We ran harmonic transition-state theory on rev-vdW-DF2 on CH2C(CH)CH* → CH2CCH* + CH* on Al/Ru-terminated RuAl(110) (remark: this method missed its lab check on barriers) and found that its 200 °C forward rate constant, log10(k/s⁻¹) is 10.7, its 300 °C forward rate constant, log10(k/s⁻¹) is 11.2, its 400 °C forward rate constant, log10(k/s⁻¹) is 11.5 and its log10 of the reverse rate coefficient in s⁻¹ per surface site at 300 °C, for unit coverages of the reacting species is 3.7.
We ran harmonic transition-state theory on optB88-vdW//rev-vdW-DF2 on SiCl3* dissociation to SiCl2* + Cl* on the Ti5Si3(0001) surface exposing both Si and Ti (remark: the same calculation in rev-vdW-DF2 missed its lab check on barriers; the program warned about an electronic state; the barrier may be too low, as DFT didn't follow the whole path) and found that its 200 °C forward rate constant, log10(k/s⁻¹) is 6.8, its 300 °C forward rate constant, log10(k/s⁻¹) is 7.8, its 400 °C forward rate constant, log10(k/s⁻¹) is 8.6 and its log10 of the reverse rate coefficient in s⁻¹ per surface site at 300 °C, for unit coverages of the reacting species is -5.0.